Calculated properties

Within DFT (r2SCAN), CsTa3O12Se2 (P-3m1) is found to have a nearest neighbours (Se–O) of 1.72 Å, a nearest neighbours (Ta–O) of 1.88 Å and a nearest neighbours (Cs–O) of 3.35 Å.

C40 TiSi2 was studied in DFT (r2SCAN), where its root mean square Fermi speed equals 0.59 ×10⁶ m/s, its coupling weighted logarithmic mean phonon energy equals 31 meV, its coupling weighted root mean square phonon energy equals 34 meV, its lambda times mean square phonon energy equals 390 meV², its phonon energy below which half of lambda lies equals 33 meV and its highest phonon energy equals 53 meV.